First-principles data

We ran PBEsol on r²SCAN+rVV10 geometries on a free-standing (001) film of 6 cation layers cut from antipolar orthorhombic (Pbca) HfO2 (indexed on a 10.0 × 5.2 × 5.0 Å cell, with 5 H2O taken up on each face per 52 Å² cell) (remark: the same calculation in r2SCAN+rVV10 missed its lab check) and found that its surface energy γ (mean of both faces, relative to the crystal and free H2O at 0 K) is -0.33 J/m² and its E_ads per H2O on the clean slab (negative if exothermic) is -1.361 eV.